non-crystalline Ga-Zn oxide of metal composition Ga:Zn = 2:1, H atom (neighbours Zn at 1.63 Å (which has 3 O), Ga at 1.77 Å (4 O); nearest O at 2.35 and 2.54 Å) at an O vacancy holding two H (charge 0; as two H on metals; the missing O was bonded to 2 Ga and 2 Zn; nearest metals Zn at 1.7 Å, Ga at 2.0 Å, Ga at 2.2 Å, Zn at 2.4 Å and Zn at 3.5 Å) by HSE06 on r²SCAN geometries (remark: such values missed their lab check, which had only other elements; a learned potential made the glass) -> quadrupole coupling C_Q of ²H 0.072 MHz, field-gradient asymmetry η 0.24